DFT results

compound & space group & case & theory & theoretical band gap [eV] \\
\hline
tetragonal ZrV2N & P4/nmm & at the lattice parameters of ZrTa2N & HSE06 & 0.00 \\
monoclinic PdTeO3 & P2_1/m & +1% biaxial (001) strain at constant perpendicular cell length & r2SCAN+rVV10 & 0.86 \\
tetragonal Al3PAs2 & I-4m2 & biaxially strained by -0.8% in the (110) plane & HSE06 & 2.06 \\
tetragonal ordered Mg0.5Cd0.5Te & P-4m2 & pressurized to 1 GPa & HSE06 & 2.40 \\
tetragonal CoNi2Ga & P4/mmm & uniaxial strain ε = -3% along [001] & PBEsol+DMFT & 0.00 \\
BaSn2S3 & C2/c & - & PBEsol & 1.54 \\
rhombohedral KHS & R3m & - & optPBE-vdW & 3.28 \\
tetragonal FePt2Ni & P4/mmm & - & HSE03 & 0.00 \\